Computed values

SiGeN2O (P2_1) by GGA-PBE -> CBM effective mass 0.43 m₀
hexagonal tungsten(VI) oxide (P6/mmm), under 1.5 GPa by r²SCAN -> CBM effective mass 0.28 m₀; vs lab value: WO3 (P21/c) at ambient pressure: electron mass = 0.9 m_e (298 K, approximate value)
SnSiO4 (C2/m), +1% biaxial strain in the (100) plane by GGA-PBEsol -> CBM effective mass 0.56 m₀
BeZn3O4 (P3m1) by GGA-PBE -> CBM effective mass 0.25 m₀
ordered In0.5Al0.5P (R3m) by DFT-LDA -> CBM effective mass 0.35 m₀
Zn3GeO4 (R3m), -0.5% biaxial strain in the (0001) plane by rev-vdW-DF2 (remark: doubtful: the gap is so narrow that the bands may be inverted) -> CBM effective mass 0.16 m₀
ordered Mg0.75Zn0.25O (Imm2) by RPBE -> CBM effective mass 0.32 m₀
SiGe9 (Imm2) by DFT-LDA (remark: doubtful: the gap is so narrow that the bands may be inverted) -> CBM effective mass 0.11 m₀